Formula & Symmetry & Method & Compression modulus [GPa] \\
\hline
Sc2ZrTlP2S2 & P63/mmc, #194 & r²SCAN & 79 \\
Mn2As2O7 & P21/c, #14 & r²SCAN & 87 \\
Ba3Lu2O6 & I4/mmm, #139 & r²SCAN & 97 \\
Ti3Ni3Sb4 & I-43d & r²SCAN & 122 \\